Task: estimate the hybrid DFT (HSE06) result for Y at the Hf position neighboring W at the Hf position in HfZrO<sub>4</sub> (hafnium zirconate) (Pc) (polar orthorhombic phase, Hf and Zr in alternate (001) planes, charge 0, spin 1/2, about C1 symmetry, nucleus: Zr with 7 O at 2.02 to 2.27 Å, 3.41 Å from the atom with the most spin) (remark: hardly checked against measurements for such a metal; the isotropic part is numerically unsure by about 3 MHz; the isotropic part lacks core polarization).
Answer: isotropic hyperfine parameter a for zirconium-91 -6.51 MHz

Task: estimate the r²SCAN on HSE06 geometries result for Ca on Zr's site next to F on O's site in monoclinic ZrO2 (P21/c) (charge 0, spin 1/2, on the O site with 3 Zr at a mean 2.09 Å, about C1 symmetry, nucleus: Zr with 7 O at 2.05 to 2.30 Å, 4.03 Å from the atom with the most spin) (remark: this charge is never the stable one; the isotropic part is numerically unsure by about 3 MHz; the isotropic part lacks core polarization; in a test radical the isotropic part was over 25% off the all-electron value).
Answer: isotropic hyperfine parameter a for zirconium-91 -7.70 MHz